Q: What does optB88-vdW//rev-vdW-DF2 give for atomic N adsorbed on Ir(111) precovered with 9.7 O per nm² (1.03 nm² cell) (remark: the same calculation in rev-vdW-DF2 missed its lab check on clean surfaces; the layer rearranges into a higher form than its reference, and a lower one may exist; the search may have missed a lower arrangement of the layer)?
A: The formation energy (against NH3(g) and H2(g)) is 2.09 eV and the change in adsorption energy from the clean surface (positive if weaker) is 1.58 eV.

Q: What does r²SCAN give for Zr5Te4 [I4/m] (r2SCAN structure)?
A: The ballistic conductance per area (across the (001) plane) is 0.289 ×10¹⁵ S/m², the ballistic conductance per area (across the (100) plane) is 0.302 ×10¹⁵ S/m², the ballistic conductance per area (across the (110) plane) is 0.297 ×10¹⁵ S/m², the ballistic conductance per area (across the (101) plane) is 0.288 ×10¹⁵ S/m² and the ballistic conductance per area (across the (111) plane) is 0.287 ×10¹⁵ S/m².

Task: estimate the HISS result for substitutional N on the O site in amorphous In-Ga-O (In:Ga = 3:1) (on a fourfold-coordinated O site with Ga (1.84, 1.98 Å) and In (2.24, 2.43 Å) neighbors in the defect-free host) (remark: a learned potential made the glass; not checked against measurements, and a related check on crystals missed; a single hole may be bound too weakly; one site in one model).
Answer: effective correlation energy U -0.31 eV

Task: estimate the DD-PBE0 on HSE06 geometries result for a carbon substitutional on oxygen in monoclinic HfO2 [No. 14] (charge +1, spin 1/2, on the O site with 3 Hf at a mean 2.08 Å, about C1 symmetry, nucleus: Hf with 7 O at 2.05 to 2.24 Å, 3.03 Å from the atom with the most spin).
Answer: net spin on the atom (in its Voronoi cell) 0.009 electrons

Task: estimate the LAK on r²SCAN geometries result for an O atom (bonded to 1 In and 3 Zn; 3.32 Å from the defect) at an O vacancy holding one H (charge -1; as H on metal; the missing O was bonded to 1 In, 1 Ga and 2 Zn; nearest metals Zn at 1.8 Å, In at 2.0 Å, Ga at 2.2 Å, Zn at 2.3 Å and In at 3.4 Å) in amorphous InGaZnO4 (cooled at 270 K/ps) (remark: such values missed their lab check; a learned potential made the glass; it may ionize in a larger cell; metals trap two of the electrons, and in HSE06 such forms are almost never as stable as charge +1; includes a lasting rearrangement of the glass).
Answer: quadrupole coupling C_Q of ¹⁷O 2.55 MHz

Task: estimate the r²SCAN+rVV10 result for EtI adsorbed on bare monoclinic WO3(001) (intact molecule, surface coverage 0.92 nm^-2) (remark: not checked against measurements).
Answer: adsorption energy (negative if bound) -0.83 eV

Q: What does r²SCAN+rVV10 give for a C atom (in C3H7O2Si; bonded to H and 2 O) of the adsorbed product of the step O-SiMe2(NMe2)* + HCOOH → O-SiMe2(O2CH)* + HNMe2 (earlier: SiMe2(NMe2)2 binds at O-H and loses NMe2 as HNMe2) on α-cristobalite SiO2(101) surface with 4.9 single silanol groups per nm² (coverage 0.61 × 10¹⁴ cm⁻²) (remark: the product may have lower forms)?
A: The bond length C-H is 1.10 Å, the shortest bond length C-O is 1.22 Å, the longest bond length C-O is 1.31 Å and the height above the adsorbate-free surface's top heavy atom is 2.0 Å.

Task: estimate the HSE06 on r²SCAN geometries result for an O atom (bonded to 1 In, 1 Ga and 2 Zn at 1.83 to 2.42 Å) in non-crystalline In–Ga–Zn oxide with [In]:[Ga]:[Zn] = 3:1:2 (quenched, defect-free, sample ID 6) (remark: such values missed their lab check; a learned potential made the glass; the sign means little, as η is near 1).
Answer: quadrupole coupling C_Q of ¹⁷O 3.79 MHz

Task: estimate the ωB97M-V//r²SCAN+rVV10 result for AlMe2Cl adsorbed on β-Si3N4(0001) with 6.0 OH and 6.0 NH per nm² (intact molecule, surface coverage 0.67 nm^-2) (remark: not checked against measurements; the surface is metastable, as it has a lower form; a bond of the surface opens).
Answer: adsorption energy (against half a free [AlMe2Cl]2 molecule) -0.88 eV

Q: What does r²SCAN give for a freestanding 0.68-nm-thick (110)-oriented thin film of tungsten silicide (WSi2) [No. 139] (slab of 3 atomic layers, ordered F adlayer (5.6 atoms/nm²) on the top surface) (remark: magnetic here, unlike the bulk, perhaps spuriously)?
A: The relaxed interlayer spacing (layers 1 and 2 from the top) is 2.283 Å and the relaxed interlayer spacing (layers 2 and 3 from the top) is 2.265 Å.

Task: estimate the ωB97X-D3(BJ) result for gaseous Mo(N2)⁻ (sextet, anion of: (dinitrogen)molybdenum).
Answer: harmonic wavenumber (mode 1 of 3 in ascending order) 23 cm-1, harmonic wavenumber (mode 2 of 3 in ascending order) 59 cm-1 and harmonic wavenumber (mode 3 of 3 in ascending order) 2494 cm-1

Task: estimate the r²SCAN+rVV10 result for a Si•(O₂Si) dangling bond near the Si(111)/SiO2 boundary (1.4 Å into the amorphous SiO2 from interface 1, total charge 0, reaction: Si• + H2 → Si-H + H) (remark: one path at one site in one model; the released atom ends up bonded, not free; an end point may not be fully relaxed; the same calculation in HSE06 missed its lab check).
Answer: energy of the initial state relative to the neutral dangling bond alone and H2 in the gas -0.03 eV and reaction energy from separated reactants to separated products 0.81 eV

Q: What does RPBE give for Ta at the coincidence interface of Cu(111) with Ru(0001) (one solute atom per 0.72 nm², matched at 13:12 surface cells, rotated by 16.1°, Ru strained by -2.7% and -2.7%) (remark: the same calculation in r2SCAN missed its lab check; an idealized interface, with no sites tried inside the Ru; the conductor would break within itself first)?
A: The Rice-Wang change in the work of separation per solute atom (negative if embrittling) (solute on the Cu fracture surface) is 1.06 eV.

Task: estimate the GGA-PBEsol result for Cu (fcc) sigma-3 (112)[1-10] symmetric tilt grain boundary containing O (one segregated atom for every 0.63 nm² of boundary) (remark: only its sign in r2SCAN was checked against measurements).
Answer: Rice-Wang change in the work of separation per solute atom (negative if embrittling) (solute at its most stable site on either fracture surface) -1.41 eV

Task: estimate the DD-PBE0 result for interstitial H in amorphous Ga2O3 (180-atom sample no. 1) (remark: a learned potential made the glass; not checked against measurements).
Answer: transition level below conduction band (+1/-1, between each charge's most stable site, counting only the hydride at -1) 0.28 eV and transition level below conduction band (+1/-1, between each charge's most stable site) 0.38 eV

Task: estimate the harmonic transition-state theory on optB88-vdW//rev-vdW-DF2 result for the dissociation of adsorbed CoHCl into adsorbed CoCl and H on the Al/Co-terminated CoAl(110) surface (remark: the same calculation in rev-vdW-DF2 missed its lab check on barriers; the program warned about an electronic state).
Answer: log10 of the forward rate constant in s⁻¹ (200 °C) 12.8, log10 of the forward rate constant in s⁻¹ (300 °C) 12.9, log10 of the forward rate constant in s⁻¹ (400 °C) 12.9 and log10 of the backward rate constant in s⁻¹ (300 °C, per site at unit coverages) 10.1

Task: estimate the r²SCAN result for Ge [No. 227] (uniaxial tension along [100] superimposed on a constant hydrostatic pressure of 4 GPa, other stress components relaxed, stress and strain relative to the hydrostatic state).
Answer: distance between the Ge-Ge neighbours that the load stretches most (at 0% tensile strain) 2.419 Å, distance between the Ge-Ge neighbours that the load stretches most (at 1% tensile strain) 2.423 Å, distance between the Ge-Ge neighbours that the load stretches most (at 2.5% tensile strain) 2.429 Å, distance between the Ge-Ge neighbours that the load stretches most (at 5% tensile strain) 2.440 Å, distance between the Ge-Ge neighbours that the load stretches most (at 7.5% tensile strain) 2.452 Å and distance between the Ge-Ge neighbours that the load stretches most (at 10% tensile strain) 2.466 Å

Task: estimate the ωB97M-V/SMD//B3LYP-D4 with 12 explicit outer waters result for [Hf(C6H5O7)(OH)(H2O)3] = [Hf(C6H5O7)(OH)2(H2O)2]⁻ + H⁺ in aqueous solution (ligand, in any protonation state: citrate) (remark: this method missed its lab check; the method's mean absolute error on like measurements is 1.6 log units).
Answer: pKa at 25 °C 6.9 and standard Gibbs energy of reaction at 25 °C 39.4 kJ/mol

Q: What does B2GP-PLYP-D3(BJ)//ωB97X-D3(BJ) give for the gas-phase dissociative ionization e⁻ + SiMe3Et → SiMe2Et⁺ + CH3 + 2 e⁻ (remark: not checked against measurements)?
A: The thermochemical threshold energy at 0 K is 9.93 eV.

Task: estimate the r²SCAN result for an O atom (bonded to 1 In and 4 Zn; 3.11 Å from the defect) at an O vacancy holding one H (charge -1; as H on metal; the missing O was bonded to 1 In and 3 Zn; nearest metals Zn at 1.5 Å, Zn at 1.7 Å, Zn at 1.8 Å, Zn at 2.6 Å and Zn at 2.9 Å) in amorphous In-Zn oxide (In:Zn = 1:3) (remark: such values missed their lab check; a learned potential made the glass; metals trap two of the electrons, and in HSE06 such forms are almost never as stable as charge +1).
Answer: quadrupole coupling C_Q of ¹⁷O 2.10 MHz and field-gradient asymmetry η 0.62

Task: estimate the PBEsol (partly with r²SCAN force constants) + T-matrix and Boltzmann transport result for Au on Si's site in 3C-SiC [F-43m] (neutral, 3 unpaired electrons, 1e20 defects/cm³) (remark: the same calculation in r2SCAN missed its lab check; leaves out scattering by the defect's spin or reorientation; from a small supercell, whose images affect the defect strongly).
Answer: lattice thermal conductivity at 300 K (free paths limited by boundaries to 20 nm) 29.7 W/(m K), lattice thermal conductivity at 300 K (free paths limited by boundaries to 100 nm) 66.0 W/(m K) and lattice thermal conductivity at 300 K (free paths limited by boundaries to 1000 nm) 104 W/(m K)

Q: What does DFT-LDA give for perovskite SrTiO3 with 2 interstitial H and 1 Sr vacancy in 8 formula units (lowest arrangement found, stress-free, space group Pm, pseudocubic axes a ≤ b ≤ c) (remark: the same calculation in r2SCAN+rVV10 missed its lab check; the cell is polar, so this may be a frozen ferroelectric's response; omits the quantum motion that keeps real SrTiO3 non-polar)?
A: The soft-mode frequency along a is 52 cm-1, the soft-mode frequency along b is 62 cm-1, the soft-mode frequency along c is 96 cm-1, the soft-mode share of the ionic permittivity along a is 0.15, the soft-mode share of the ionic permittivity along b is 0.10 and the soft-mode share of the ionic permittivity along c is 0.14.

Task: estimate the HSE result for interstitial H in amorphous In-Ga-Zn-O with an In:Ga:Zn atomic ratio of 1:1:2 (model 3 (162 atoms/cell), Fermi level at EC, reservoir ½H2) (remark: a learned potential made the glass; not checked against measurements).
Answer: formation energy at the most stable site (charge +1) -0.87 eV and formation energy at the most stable site (charge -1, counting only the hydride at -1) 1.01 eV

Q: What does r²SCAN ΔSCF on r²SCAN+rVV10 geometries give for a C atom (bonded to O and Ru, and to 3 Ru of the surface; one of 2 alike) of intact adsorbed RuCpEt(CO)2 on bare Ru(0001) (coverage 0.99 per nm²) (remark: not checked against measurements; at best metastable, as a reacted form is lower)?
A: The core-level C 1s binding-energy shift (relative to C bonded to O and Ru in gaseous RuCpEt(CO)2, after adding the adsorbate-free surface's work function) is -2.32 eV, the initial-state part of the C 1s shift (relative to C bonded to O and Ru in gaseous RuCpEt(CO)2, after adding the adsorbate-free surface's work function) is 0.91 eV and the final-state (screening) part of the C 1s shift (relative to C bonded to O and Ru in gaseous RuCpEt(CO)2, after adding the adsorbate-free surface's work function) is -3.23 eV.